Calculated properties

compound	symmetry	functional	result
monoclinic intermetallic Ni2Au2In	C2/c	WC	density of states within about 0.4 eV of the Fermi level 0.673 states/eV per atom
orthorhombic Cu2GeTeSe2	Cmc2_1	DFT-r2SCAN	density 5.789 g/cm³; mean distance to the nearest neighbour 2.421 Å; lattice constant a 11.91 Å; lattice constant b 6.987 Å; lattice constant c 6.690 Å; mean distance from Se to its 4 nearest neighbours 2.407 Å